{"compound": "HfNb3CN3", "space_group": "Amm2", "method": "PBEsol+DMFT", "largest lasting moment of a d shell in the paramagnet [μB]": 0.070, "largest instantaneous moment of a d shell [μB]": 1.624, "mass enhancement of the quasiparticles": 1.078}